DFT results

HSE06 run on Ba3In2As3P (space group C2), at 2 GPa (remark: without LO-TO splitting) finished: highest Γ-point phonon frequency = 316 1/cm